DFT results

| crystal | symmetry | case | theory | remark | result | experiment |
|---|---|---|---|---|---|---|
| (11-20)-oriented Ga4AlSb5 surface | R3m | 4.3 Å slab | GGA-PBEsol | - | CBM depth below vacuum 3.87 eV | - |
| Ti2N2O | Cmc21 | - | GGA-PBEsol | - | electron band mass 0.91 m_0 | - |
| ZrTiSi2 | - | thin (010)-oriented layer, ~14 Å thick, indexed on the ordered crystal's axes | GGA-PBEsol | - | electronic density of states near the Fermi level (within about 0.2 eV) 0.570 states/eV per atom | - |
| Na2CdPb | F-43m | Ga substituting for Cd, 1 in 8 | GGA-PBE | doubtful: it includes the strain energy of another functional's geometry | substitution energy 0.48 eV | - |
| Ti2Cl3Br3 | R3 | - | PBE+D3(BJ) | - | a 6.150 angstrom; length of lattice vector c 18.09 angstrom; mass density 3.715 g/cm3; average nearest-neighbour interatomic distance 2.475 angstrom; mean interlayer distance 6.029 angstrom | - |
| Hg3BiSbS2Cl8 | Cm | - | PBEsol+D3(BJ) | doubtful: it includes the strain energy of another functional's geometry | energy relative to the composition-weighted average of Hg3Bi2S2Cl8 and Hg3Sb2S2Cl8 in their C2/m forms -0.083 meV atom⁻¹ | - |
| TiRuNiAl | P4mm | (110) surface, 6.5 Å film | GGA-PBE | - | work function 4.56 eV | - |
| BiSbTe3 | R3m | - | r2SCAN+rVV10 | doubtful: it includes the strain energy of another functional's geometry | ΔEf -0.20 eV per atom | - |
| (001)-oriented MnP surface | Pnma | 11.6 Å slab | r²SCAN | doubtful: it includes the strain energy of another functional's geometry | γ_surf 1.78 J/m² | - |
| Ca2MgP2O8 | R-3m | - | GGA-PBE | doubtful: the cell and its end members may not have kept one structure | energy relative to the composition-weighted average of Ca3P2O8 and Mg3P2O8 in their R-3m forms 26.03 meV atom⁻¹ | - |
| (010)-oriented Ge5SSeTe3 surface | Cm | 4.1 Å slab | PET-OMAD-S (machine-learned potential) | - | γ_surf 0.26 J/m² | - |
| CoNiGeSi | P21/m | - | GGA-PBE | - | electronic density of states near the Fermi level (within about 0.2 eV) 0.423 states/eV per atom | - |
| Zr2CN | R-3m | Hf substitutional on Zr, substituted fraction x = 1/14 | r²SCAN | - | electronic density of states near the Fermi level (within about 0.4 eV) 0.239 states/eV per atom | - |
| Mg2Zn3O5 | Cm | Au substitutional on Mg (site 2 of 2), doped with 16.7% gold | GGA-PBEsol | - | calculated maximum gap around the Fermi energy 0.871 eV; calculated energy separation between the highest filled and lowest empty states 0.000 eV | Zn0.6Mg0.4O (alloy, wurtzite, P63mc): optical gap = 4.35 eV (film, 298 K, approximate, excitonic absorption edge, barrier layers, optical transmittance) |
| TiMoS2Se2 | P-6m2 | neutral Mo-on-Ti antisite, 24-atom cell | PBE+D3(BJ) | - | electronic density of states near the Fermi level (within about 0.4 eV) 0.433 states/eV per atom | - |
| (110)-oriented HfTiNi2Sn2 surface | Pmn21 | 7.6 Å slab | r²SCAN | - | calculated VBM–CBM gap 0.00 eV | - |